DFT-r2SCAN gives an O atom (of a hydroxyl; neighbours Zn at 2.21 Å (which has 4 O), In at 2.26 Å (6 O), In at 2.43 Å (6 O); H at 0.973 Å; 0.97 Å from the defect) at interstitial H (charge +1; as a hydroxyl; nearest metals Zn at 2.6 Å, In at 2.6 Å, In at 2.7 Å, Ga at 3.3 Å and Ga at 3.6 Å) in InGaZnO4 (amorphous, low density, 4.75 g/cm³) (remark: such values missed their lab check; a learned potential made the glass; includes a lasting rearrangement of the glass) a ¹⁷O quadrupole coupling constant (C_Q) of -5.39 MHz and an asymmetry ηQ of the quadrupole coupling tensor of 0.50.